DFT results

AgPd₂Pt₅ intermetallic [Amm2]
functional: EAM (force field)
Voigt–Reuss–Hill shear modulus: 59.92 GPa
polycrystalline Young's modulus (Hill): 166.3 GPa
max. Γ phonon freq. (computed cell): 213.8 cm-1
alloy formation enthalpy from the Amm2 parent compounds Ag₃Pt₅ and Pd₃Pt₅: -1.319 meV/atom
Voigt-Reuss-Hill Poisson ratio ν_VRH: 0.388
polycrystalline P-wave velocity: 4.285 km s⁻¹

strontium magnesium zinc germanide SrMgZn₂Ge₂ [P-3m1]
functional: PET-MAD-S 1.6 (machine-learned potential)
Voigt–Reuss–Hill shear modulus: 28.59 GPa
polycrystalline Young's modulus (Hill): 72.32 GPa
C11: 130.3 GPa
C12: 34.70 GPa
C13: 29.75 GPa
C33: 54.61 GPa

GaAsO₄ [I-4]
functional: GGA-PBEsol
Voigt–Reuss–Hill shear modulus: 14.16 GPa
polycrystalline Young's modulus (Hill): 35.46 GPa
C11: 50.22 GPa
C12: -1.92 GPa
C13: 20.55 GPa

delafossite AgInO₂ [R-3m]
functional: PET-OMAD-S (machine-learned potential)
Voigt–Reuss–Hill shear modulus: 30.31 GPa
polycrystalline Young's modulus (Hill): 83.88 GPa
Voigt-Reuss-Hill Poisson ratio ν_VRH: 0.384

InGa₂AsSb₂ [Cm]
functional: PET-MAD-S 1.6 (machine-learned potential)
Voigt–Reuss–Hill shear modulus: 28.64 GPa
polycrystalline Young's modulus (Hill): 72.09 GPa
Voigt-Reuss-Hill Poisson ratio ν_VRH: 0.259
empirically estimated Vickers hardness: 4.324 GPa
polycrystalline P-wave velocity: 3.984 km s⁻¹
aggregate shear-wave velocity VS: 2.273 km s⁻¹

gold rhodium sulfide AuRhS₂ [R-3m]
functional: SevenNet-l3i5 (machine-learned potential)
Voigt–Reuss–Hill shear modulus: 20.49 GPa
polycrystalline Young's modulus (Hill): 57.72 GPa
C11: 116.5 GPa
C12: 74.30 GPa
C13: 97.08 GPa
C33: 271.1 GPa

indium aluminum gallium nitride InAl₂Ga₃N₆ [P1]
functional: PET-OMAD-S (machine-learned potential)
Voigt–Reuss–Hill shear modulus: 93.29 GPa
polycrystalline Young's modulus (Hill): 237.8 GPa
max. Γ phonon freq. (computed cell): 717.7 cm-1
alloy formation enthalpy from the P31m parent compounds InGa₅N₆ and InAl₅N₆: -2.506 meV/atom
Voigt-Reuss-Hill Poisson ratio ν_VRH: 0.275
empirically estimated Vickers hardness: 14.09 GPa

YCuOTe [P4/nmm]
functional: PET-OMat-S (machine-learned potential)
Voigt–Reuss–Hill shear modulus: 26.62 GPa
polycrystalline Young's modulus (Hill): 71.16 GPa
C11: 156.5 GPa
C12: 41.66 GPa
C13: 44.98 GPa
C33: 93.72 GPa